First-principles data

| Compound | Case | Theory | Remark | Result |
|---|---|---|---|---|
| amorphous In-Zn oxide (In:Zn = 1:1) | Zn atom (bonded to 6 O; 2.90 Å from the defect) at interstitial H (charge +1; as a hydroxyl; nearest metals Zn at 2.5 Å, Zn at 2.5 Å, Zn at 2.5 Å, In at 2.7 Å and In at 2.8 Å) | DFT-r2SCAN | such values missed their lab check; a learned potential made the glass; includes a lasting rearrangement of the glass; the sign means little, as η is near 1 | QCC C_Q for Zn-67 -9.8 MHz; quadrupole asymmetry parameter η 0.98 |
| amorphous InZnO_x (In/Zn = 1/3) | Zn atom (with a share of the trapped electrons; neighbours O at 1.92 and 1.94 Å; nearest metal Zn at 2.39 Å; 1.74 Å from the defect) at an O vacancy with one H 3.9 Å away (charge -1; as H on metal; the missing O was bonded to 1 In and 3 Zn; the metals nearest to the vacant site are Zn at 1.5 Å, Zn at 1.7 Å, Zn at 1.8 Å, Zn at 2.6 Å and Zn at 2.9 Å) | DFT-r2SCAN | such values missed their lab check; a learned potential made the glass; metals trap two of the electrons, and in HSE06 such forms are almost never as stable as charge +1 | QCC C_Q for Zn-67 44.2 MHz; quadrupole asymmetry parameter η 0.23 |
| amorphous GaZnO_x (Ga/Zn = 1/5) | Zn atom (bonded to 4 O; 2.39 Å from the defect) at interstitial H (charge -1; as a hydroxyl; nearest metals Zn at 2.2 Å, Zn at 2.4 Å, Zn at 2.4 Å, Zn at 2.4 Å and Zn at 2.8 Å) | LAK on r2SCAN geometries | such values missed their lab check; a learned potential made the glass; it may ionize in a larger cell; metals trap two of the electrons, and in HSE06 such forms are almost never as stable as charge +1; includes a lasting rearrangement of the glass | QCC C_Q for Zn-67 -20.9 MHz |
| non-crystalline In–Ga–Zn oxide with [In]:[Ga]:[Zn] = 5:1:3 | Zn atom (bonded to 4 O; 3.04 Å from the defect) at interstitial H (charge -1; as H on metal; nearest metals In at 2.0 Å, In at 2.0 Å, Zn at 2.6 Å, Zn at 3.0 Å and Ga at 3.2 Å) | HSE06 on r2SCAN geometries | such values missed their lab check; a learned potential made the glass; usually not the lowest form at this charge | QCC C_Q for Zn-67 -16.6 MHz |
| amorphous GaZnO_x (Ga/Zn = 2/1) | Zn atom (bonded to 4 O; 2.52 Å from the defect) at interstitial H (charge +1; as a hydroxyl; nearest metals Zn at 2.3 Å, Ga at 2.4 Å, Zn at 2.5 Å, Ga at 2.7 Å and Ga at 3.2 Å) | DFT-r2SCAN | such values missed their lab check; a learned potential made the glass; includes a lasting rearrangement of the glass | QCC C_Q for Zn-67 28.5 MHz; quadrupole asymmetry parameter η 0.36 |
| amorphous InZnO_x (In/Zn = 1/5) | Zn atom (bonded to 4 O; 3.49 Å from the defect) at an O vacancy (charge 0; the missing O was bonded to 1 In and 3 Zn; nearest metals Zn at 1.5 Å, Zn at 2.0 Å, Zn at 2.4 Å, In at 2.5 Å and Zn at 3.1 Å) | DFT-r2SCAN | such values missed their lab check; a learned potential made the glass; the sign means little, as η is near 1 | QCC C_Q for Zn-67 -16.2 MHz; quadrupole asymmetry parameter η 0.97 |
| amorphous In-Ga-Zn oxide (In:Ga:Zn = 5:1:6) | Zn atom (bonded to 3 O; to 4 O without the defect; 1.68 Å from the defect) at an O vacancy (charge 0; the missing O was bonded to 2 In and 2 Zn; nearest metals In at 1.7 Å, Zn at 1.7 Å, In at 2.4 Å, Zn at 2.7 Å and Zn at 3.1 Å) | LAK on r2SCAN geometries | such values missed their lab check; a learned potential made the glass | QCC C_Q for Zn-67 28.9 MHz |
| amorphous GaZnO_x (Ga/Zn = 1/2) | Zn atom (bonded to 4 O; 2.51 Å from the defect) at an O vacancy (charge +2; the missing O was bonded to 1 Ga and 3 Zn; nearest metals Ga at 2.1 Å, Zn at 2.3 Å, Zn at 2.4 Å, Zn at 2.5 Å and Zn at 3.2 Å) | DFT-r2SCAN | such values missed their lab check; a learned potential made the glass | QCC C_Q for Zn-67 24.7 MHz; quadrupole asymmetry parameter η 0.41 |
| non-crystalline In–Ga–Zn oxide with [In]:[Ga]:[Zn] = 1:3:6 | Zn atom (bonded to 4 O at 1.94 to 2.09 Å), defect-free, melt-quenched sample 5 | DFT-r2SCAN | such values missed their lab check; a learned potential made the glass | QCC C_Q for Zn-67 16.6 MHz; quadrupole asymmetry parameter η 0.36 |
| amorphous GaZnO_x (Ga/Zn = 1/1) | Zn atom (bonded to 5 O at 1.93 to 2.29 Å), defect-free, melt-quenched sample 5 | DFT-r2SCAN | such values missed their lab check; a learned potential made the glass; the sign means little, as η is near 1 | QCC C_Q for Zn-67 -21.5 MHz; quadrupole asymmetry parameter η 0.94 |
| amorphous In-Ga-Zn oxide (In:Ga:Zn = 2:1:1) | Zn atom (neighbours O at 1.82, 1.95, 2.01 and 2.12 Å; nearest metal Ga at 2.83 Å; 3.87 Å from the defect) at interstitial H (charge +1; as a hydroxyl; nearest metals Zn at 2.5 Å, In at 2.5 Å, Ga at 2.7 Å, In at 2.7 Å and In at 2.9 Å) | LAK on r2SCAN geometries | such values missed their lab check; a learned potential made the glass; includes a lasting rearrangement of the glass | QCC C_Q for Zn-67 -31.1 MHz; quadrupole asymmetry parameter η 0.59 |
| amorphous InZnO_x (In/Zn = 2/1) | Zn atom (bonded to 4 O; 2.61 Å from the defect) at interstitial H (charge -1; as a hydroxyl; nearest metals In at 2.4 Å, In at 2.5 Å, In at 2.6 Å, Zn at 2.6 Å and In at 2.9 Å) | DFT-r2SCAN | such values missed their lab check; a learned potential made the glass; the structure isn't a minimum in HSE06; it may ionize in a larger cell; metals trap two of the electrons, and in HSE06 such forms are almost never as stable as charge +1; includes a lasting rearrangement of the glass; the sign means little, as η is near 1 | QCC C_Q for Zn-67 15.7 MHz; quadrupole asymmetry parameter η 0.91 |
| non-crystalline In–Ga–Zn oxide with [In]:[Ga]:[Zn] = 1:1:4 | Zn atom (bonded to 4 O; 3.15 Å from the defect) at an O vacancy (charge 0; the missing O was bonded to 1 Ga and 2 Zn; nearest metals Ga at 1.5 Å, Zn at 1.7 Å, Zn at 2.2 Å, Zn at 3.1 Å and Zn at 3.2 Å) | HSE06 on r2SCAN geometries | such values missed their lab check; a learned potential made the glass | QCC C_Q for Zn-67 44.8 MHz |
| non-crystalline In–Ga–Zn oxide with [In]:[Ga]:[Zn] = 1:4:1 | Zn atom (bonded to 4 O; 3.31 Å from the defect) at interstitial H (charge -1; as H on metal; nearest metals Ga at 1.6 Å, Zn at 2.7 Å, Ga at 3.1 Å, Ga at 3.2 Å and Zn at 3.3 Å) | HSE06 on r2SCAN geometries | such values missed their lab check; a learned potential made the glass; usually not the lowest form at this charge | QCC C_Q for Zn-67 13.2 MHz |
| non-crystalline In–Ga–Zn oxide with [In]:[Ga]:[Zn] = 1:2:1 | Zn atom (bonded to 4 O; 3.54 Å from the defect) at interstitial H (charge -1; as a hydroxyl; nearest metals In at 2.6 Å, In at 2.6 Å, Ga at 2.7 Å, Ga at 2.8 Å and Ga at 3.0 Å) | DFT-r2SCAN | such values missed their lab check; a learned potential made the glass; metals trap two of the electrons, and in HSE06 such forms are almost never as stable as charge +1; includes a lasting rearrangement of the glass | QCC C_Q for Zn-67 10.8 MHz; quadrupole asymmetry parameter η 0.72 |
| non-crystalline In–Ga–Zn oxide with [In]:[Ga]:[Zn] = 1:1:2 | Zn atom (bonded to 4 O; 2.92 Å from the defect) at two interstitial H from a split H2 (charge 0; as one H on metal and a hydroxyl; the metals nearest to either H are Zn at 1.6 Å, Zn at 2.5 Å, In at 2.6 Å, In at 2.6 Å and In at 2.8 Å) | LAK on r2SCAN geometries | such values missed their lab check; a learned potential made the glass | QCC C_Q for Zn-67 -25.1 MHz |
| amorphous In-Zn oxide (In:Zn = 1:2) | Zn atom (bonded to 4 O at 1.94 to 2.00 Å), defect-free, quenched sample 3 | HSE06 on r2SCAN geometries | such values missed their lab check; a learned potential made the glass | QCC C_Q for Zn-67 -6.1 MHz |
| non-crystalline In–Ga–Zn oxide with [In]:[Ga]:[Zn] = 2:3:1 | Zn atom (bonded to 5 O at 1.90 to 2.37 Å), defect-free, melt-quenched sample 3 | HSE06 on r2SCAN geometries | such values missed their lab check; a learned potential made the glass | QCC C_Q for Zn-67 -24.2 MHz |
| amorphous In-Ga-Zn oxide (In:Ga:Zn = 2:1:3) | Zn atom (bonded to 4 O at 1.97 to 2.03 Å), defect-free, quenched sample 4 | DFT-r2SCAN | such values missed their lab check; a learned potential made the glass | QCC C_Q for Zn-67 -4.0 MHz; quadrupole asymmetry parameter η 0.63 |
| non-crystalline In–Ga–Zn oxide with [In]:[Ga]:[Zn] = 1:3:2 | Zn atom (neighbours O at 1.90, 1.95, 2.00 and 2.03 Å; nearest metal Zn at 2.88 Å; 3.94 Å from the defect) at interstitial H (charge +1; as a hydroxyl; nearest metals Zn at 2.3 Å, Ga at 2.3 Å, Zn at 2.8 Å, Ga at 2.9 Å and Ga at 3.0 Å) | HSE06 on r2SCAN geometries | such values missed their lab check; a learned potential made the glass; includes a lasting rearrangement of the glass | QCC C_Q for Zn-67 -25.5 MHz; quadrupole asymmetry parameter η 0.16 |
| am-InGaZnO₄ | Zn atom (neighbours O at 1.89, 2.04, 2.07, 2.11 and 2.37 Å; nearest metal Zn at 2.93 Å; 2.5 Å from the defect) at interstitial H (charge +1; as a hydroxyl; nearest metals In at 2.5 Å, Zn at 2.5 Å, Zn at 2.5 Å, Ga at 2.8 Å and Zn at 3.1 Å) | LAK on r2SCAN geometries | such values missed their lab check; a learned potential made the glass | QCC C_Q for Zn-67 -17.9 MHz; quadrupole asymmetry parameter η 0.15 |
| amorphous GaZnO_x (Ga/Zn = 5/1) | Zn atom (bonded to 4 O; 3.81 Å from the defect) at an O vacancy with one H 2.2 Å away (charge -1; as H on metal; the missing O was bonded to 2 Ga and 1 Zn; the metals nearest to the vacant site are Ga at 1.6 Å, Ga at 1.7 Å, Zn at 2.4 Å, Ga at 3.0 Å and Ga at 3.1 Å) | DFT-r2SCAN | such values missed their lab check; a learned potential made the glass; metals trap two of the electrons | QCC C_Q for Zn-67 32.8 MHz; quadrupole asymmetry parameter η 0.69 |
| non-crystalline In–Ga–Zn oxide with [In]:[Ga]:[Zn] = 3:1:1 | Zn atom (bonded to 4 O at 1.91 to 1.96 Å), defect-free, melt-quenched sample 6 | HSE06 on r2SCAN geometries | such values missed their lab check; a learned potential made the glass | QCC C_Q for Zn-67 -15.6 MHz |